Computed values

| compound | symmetry | system | experiment | theory | remark | result |
|---|---|---|---|---|---|---|
| Ce2TeH4 | R-3m, rhombohedral | - | - | HSE06 | doubtful: the reference from which the result counts may be unsound | E_form -1.16 eV per atom |
| ordered MgTe0.5Se0.5 | P4/mmm, tetragonal | m/n superlattice, m = 3, n = 3 | - | WC | doubtful: it includes the strain energy of another functional's geometry | E_form -1.02 eV per atom |
| Hg6SSe2Te3 | P3m1 | - | - | HSE06 | - | theoretical band gap 0.00 eV |
| ordered AlSb0.4As0.6 | Cm, monoclinic | - | - | PET-OMAD-S (machine-learned potential) | - | Debye temperature (elastic) 325.8 K |
| Na2Li2BaP2 | R-3m | - | - | HSE06 | - | theoretical direct gap Eg,dir 1.906 eV |
| Nb3W5 | I-4m2, tetragonal | - | - | PBEsol | without LO-TO splitting | highest-frequency Γ mode without LO–TO splitting 262 1/cm |
| Ta4Cr3 | I4/mmm | - | - | PBEsol | - | bulk modulus B0 230 GPa |
| VFeB2 | Amm2, orthorhombic | 10 GPa | - | r2SCAN+rVV10 | - | net magnetization 0.52 μB per atom |
| TiPtSSe3 | Pm, monoclinic | - | - | r2SCAN+D3(BJ) | - | average volume per atom 20.9 A^3/atom |
| NbSnS2Se2 | P-6m2, hexagonal | 2 GPa | - | rVV10 | - | frequency of the lowest Γ-point optical mode (negative values denote imaginary frequencies) 34.06 1/cm |
| BaZrAs2 | P63/mmc | - | - | PET-OMat-S (machine-learned potential) | - | C44 48.95 GPa; ν (Hill average) 0.266; longitudinal sound velocity vl (polycrystalline) 4.329 km/s; transverse elastic wave velocity in the polycrystal 2.443 km/s; Debye temperature (elastic) 269.1 K |
| BaPt3P | P4mm, tetragonal | - | - | r²SCAN | - | average DOS within approximately ±0.2 eV of the Fermi level 0.549 states/eV per atom; direction-averaged Drude plasma frequency 3.972 eV; Drude plasma frequency for light polarized in the basal plane 3.630 eV; c-axis Drude plasma frequency 4.579 eV; direction-averaged ρλ 16.73 10⁻¹⁶ Ω m²; in-plane ρλ product 19.20 10⁻¹⁶ Ω m² |
| Pt2Al3 | R-3m, rhombohedral | - | - | MACE-MPA-0 (machine-learned potential) | - | average volume per atom 15.5 A^3/atom |
| YScAl2N4 | C2/m, monoclinic | +4.5% (001) biaxial strain, out-of-plane dimension fixed | - | LMBJ | - | theoretical band gap 1.84 eV |
| CsAg | Pm-3m, cubic | - | - | PBEsol | - | average volume per atom 40.1 A^3/atom |
| NaAuSe2 | C2/m | - | - | PBEsol | - | average DOS within approximately ±0.2 eV of the Fermi level 0.130 states/eV per atom; Voigt–Reuss–Hill shear modulus 12.68 GPa; E_Hill 33.81 GPa; ν (Hill average) 0.333; longitudinal sound velocity vl (polycrystalline) 2.889 km/s; transverse elastic wave velocity in the polycrystal 1.444 km/s |
| ordered Ga0.5Al0.5BP2 | Pm, monoclinic | -2.4% isotropic strain within the (100) plane | - | PBEsol | - | strain-induced change in total energy 15.80 meV/atom; mean biaxial stress (tension positive) -6.881 GPa |
| ZrGaInAl | Pmmm | - | - | PBEsol | - | bulk modulus B0 97 GPa |
| ordered CsSnCl2.5I0.5 | Amm2, orthorhombic | - | - | HSE06 | - | length of lattice vector a 5.619 angstrom; unit cell dimension b 11.93 angstrom; c-axis lattice parameter 11.49 angstrom; crystallographic density Dx 3.481 g/cc; average nearest-neighbor distance 2.908 angstrom; minimum distance from Cs to its nearest neighbors 3.574 angstrom |
| CdSnO3 | R-3c, rhombohedral | - | - | r2SCAN+rVV10 | - | E_form -1.69 eV per atom |
| ordered Rb0.5Li0.5GaS2 | I-4, tetragonal | - | - | PET-OMAD-S (machine-learned potential) | - | C44 12.72 GPa; ν (Hill average) 0.334; longitudinal sound velocity vl (polycrystalline) 3.871 km/s; transverse elastic wave velocity in the polycrystal 1.931 km/s; Debye temperature (elastic) 225.8 K |
| Ge3C | Imm2, orthorhombic | - | - | HSE06 | - | E_form 0.71 eV per atom |
| Rb3O4F | I4/mmm | - | - | PBEsol | without LO-TO splitting | highest-frequency Γ mode without LO–TO splitting 1202 1/cm |
| ordered MgS0.6Se0.4 | Cm, monoclinic | -1.2% isotropic strain within the (001) plane | - | DD-PBE0 | - | theoretical direct gap Eg,dir 4.567 eV |
| CrMoNi8 | P4/m, tetragonal | - | - | r²SCAN | - | frequency of the lowest Γ-point optical mode (negative values denote imaginary frequencies) 158.1 1/cm |
| akimotoite (MgSiO3) | - | - | MgSiO3 (enstatite, Pbca): band gap = 8.8 eV (300 K, normal-incidence specular reflectance) | HSE06 | - | theoretical direct gap Eg,dir 8.114 eV |
| PdFeOTe | P4/nmm | at 3 GPa | - | r²SCAN | doubtful: this method may have relaxed the cell to another structure than the given one | average volume per atom 16.6 A^3/atom |
| LiHF | C2/m, monoclinic | - | - | PBEsol+D4 | - | static dielectric constant κ 4.8 |
| HfMoGa | I4mm | - | - | PET-OMat-S (machine-learned potential) | without LO-TO splitting | highest-frequency Γ mode without LO–TO splitting 201 1/cm |
| MoC | Cmcm, orthorhombic | 4 GPa | - | r2SCAN+SOC | - | average volume per atom 10.9 A^3/atom |
| K2LiIrCl6 | I4/m, tetragonal | - | - | r²SCAN | - | C13 21.94 GPa; C33 37.01 GPa; C44 8.89 GPa; ν (Hill average) 0.334; longitudinal sound velocity vl (polycrystalline) 3.490 km/s; transverse elastic wave velocity in the polycrystal 1.742 km/s |
| ordered Al0.5In0.5GaS2Se | P1, triclinic | uniaxial [010] strain of +2.4%, laterally clamped | - | DD-RSH-CAM | - | theoretical band gap 2.11 eV |